DFT results

At the RPA@r²SCAN level, fluorite-type SiO2 (Fm-3m) shows a total energy with respect to the C2/m structure of 1138 meV/atom.

At the MACE-MPA-0 (machine-learned potential) level, AsSb (P2_1/m) (remark: doubtful: it includes the strain energy of another functional's geometry) shows a total energy with respect to the C2/m structure of 12.70 meV/atom.

At the HSE06 hybrid DFT level, CuS (copper(II) sulphide) (F-43m) (remark: doubtful: it includes the strain energy of another functional's geometry) shows a total energy with respect to the C2/m structure of 28.79 meV/atom.